| Crystal | System | Theory | Remark | Isotropic component of the ⁹¹Zr hyperfine tensor [MHz] |
|---|---|---|---|---|
| baddeleyite (zirconium dioxide) | gallium-scandium pair (Ga_{Zr}–Sc_{Zr}), charge -1, spin 1/2, about C1 symmetry, nucleus: Zr with 7 O at 2.05 to 2.27 Å, 3.68 Å from the atom with the most spin | DD-PBE0 on HSE06 geometries | this charge is never the stable one; the isotropic part is numerically unsure by about 3 MHz; the isotropic part lacks core polarization | 0.68 |